Calculations on the (100) NaMg₂AlS₄ surface [I-42m] (thickness t = 9.0 Å) with BLYP yield an ionization energy of 5.7 eV.
With DFT (PBEsol), we obtain for Y₆Al₂C [Fm-3m] (remark: without LO-TO splitting) a maximum zone-center phonon frequency (no LO-TO splitting) of 452 cm⁻¹.
With DFT (PBEsol), we obtain for Mg₄Pd₃In [P4/mmm] a D(E) averaged from about 0.4 eV below to about 0.4 eV above EF of 0.346 states/eV per atom.
Calculations on manganese-site nickel (next to 1 Co, 8 Fe and 5 Mn) in MnFeCoPt [P4mm] (16.7% Ni-doped) with r2SCAN meta-GGA yield a D(E) averaged from about 0.4 eV below to about 0.4 eV above EF of 0.683 states/eV per atom, a spin polarization near the Fermi level of -29.08 %, a net spin magnetic moment per cell of 47.85 Bohr magnetons and a maximum local spin moment of 3.561 Bohr magnetons.
With HSE06 hybrid DFT, we obtain for the (110) CaAgGa₄ surface [C2/m] (thickness t = 5.1 Å) (remark: doubtful) a D(E) averaged from about 0.2 eV below to about 0.2 eV above EF of 0.317 states/eV per atom.
With HSE06 hybrid DFT, we obtain for SrGeN2 [P21/c] (remark: doubtful) an E_f of -0.6 eV atom⁻¹.
Calculations on vanadium-site zirconium in Ta₂V₃Mo [R-3m] (1 in every 12 substituted) with r2SCAN+rVV10 (remark: doubtful: the average over energy may be far from the value at the Fermi level itself, and can even change the other way) yield a D(E) averaged from about 0.4 eV below to about 0.4 eV above EF of 0.753 states/eV per atom.
With r2SCAN meta-GGA, we obtain for a neutral hafnium monovacancy in MgHfO₃ (magnesium hafnate) [R-3] (vs. pure elements, 40 atoms/cell) an energy of formation of 16.4 eV.
Calculations on the (010) surface of Ba2CN2I2 [C2/m] (11.9 Å film) with vdW-DF2 (remark: doubtful: the cells may differ in a second way, such as a distortion that only some of them made, so their differences needn't come from the stated change) yield an ionization energy of 5.3 eV.
Calculations on CoCr₂Se₄ [C2/m] with PET-OMat-S (machine-learned potential) yield an average volume per atom of 18 Å3/atom.
Calculations on CaZn₂GaAl [I-4m2] with PET-OMat-S (machine-learned potential) yield a shear modulus (VRH average) of 25.54 GPa, a VRH Young's modulus of 66.63 GPa, a C11 of 75.09 GPa, a C12 of 37.52 GPa, a C13 of 51.56 GPa and a C33 of 88.75 GPa.
Calculations on a neutral indium monovacancy in YSc₂InN₄ [Cmmm] (vs. pure elements, 32 atoms/cell) with HSE06 hybrid DFT (remark: doubtful: it includes the strain energy of another functional's geometry) yield an energy of formation of 6.7 eV.